{"formula": "Hf₂ZrPt₃Ni₃Zn₃", "sg": "Imm2", "xc": "DFT-HSE06", "remark": "doubtful: the cell and its end members may not have kept one structure", "alloy formation enthalpy from the F-43m parent compounds HfPtNiZn and ZrPtNiZn [meV per atom]": 0.096}
{"formula": "NbAuAl", "sg": "P63/mmc", "xc": "DFT-PBEsol", "remark": "without LO-TO splitting", "highest Γ-point phonon frequency [cm-1]": 332}
{"formula": "PbHg₂MgTe₃S", "sg": "P1", "xc": "DFT-PBEsol", "calculated density [g/cm³]": 6.880, "average nearest-neighbour interatomic distance [Å]": 2.650, "unit cell dimension a [Å]": 6.067, "unit cell dimension b [Å]": 6.321, "c-axis lattice parameter [Å]": 7.390, "mean Te–neighbor distance (4 nearest neighbors) [Å]": 2.903}
{"formula": "RbSrSbCl₆", "sg": "P312", "case": "with the lattice vectors of RbCaSbCl₆", "xc": "DFT-HSE06", "remark": "without LO-TO splitting", "highest Γ-point phonon frequency [cm-1]": 250}
{"formula": "SnFe₃Ge₂", "sg": "P6/mmm", "xc": "r2SCAN+rVV10", "net magnetization [μB per atom]": 1.09}
{"formula": "Ti₆N", "sg": "Cmmm", "xc": "PBEsol+U", "mean density of states in a window of roughly ±0.2 eV centred on EF [states/eV per atom]": 0.652}
{"formula": "AlB4P3As2", "sg": "R3m", "xc": "GFN1-xTB (tight binding)", "S-wave velocity of the polycrystalline material [km s⁻¹]": 4.687, "Debye temperature from elastic constants [K]": 640.0}
{"formula": "NaScBi2O6", "sg": "R3", "case": "+3% biaxial strain in the (0001) plane", "xc": "r2SCAN+D3(BJ)", "lowest ω_opt(Γ) (< 0 if imaginary) [cm-1]": 106.1}